Computed values

1. Pt5NiAl9 [P3m1]: r2SCAN+rVV10 density of states within about 0.4 eV of the Fermi energy 0.190 states/eV per atom
2. HfTiNi2Ge4 [P4mm], neutral Ni-on-Hf antisite, 32-atom cell: HSE06 density of states within about 0.4 eV of the Fermi energy 0.438 states/eV per atom
3. Ti3RuPd4 [P4/mmm], (110) surface, 6.7 Å film: PBEsol γ_surf 2.0 J m⁻²
4. (11-20) trigonal PdAgSn2 surface [P-3m1], 10.4 Å film: r2SCAN workfunction 4.5 eV
5. In3AlGa2As3Sb3 [P31m]: r2SCAN (remark: doubtful: the gap is so narrow that the bands may be inverted) electron band mass 0.04 mₑ
6. BaInBi4 [F-43m]: r2SCAN+SOC ΔE_f -0.3 eV atom⁻¹
7. monoclinic SrZnC2N4 [P2_1/m], neutral vacant Zn site (VZn), 32-atom cell: r2SCAN average outward displacement of the defect's nearest neighbors 0.203 angstrom, maximum host-atom displacement 0.245 angstrom
8. monoclinic SrIn2I4 [C2/m], substitutional Te on the I site (TeI) (3-fold site), 1 in 20: rVV10 net magnetic moment of the simulation cell (spin only) 1 Bohr magnetons, maximum site-projected spin moment 0.281 Bohr magnetons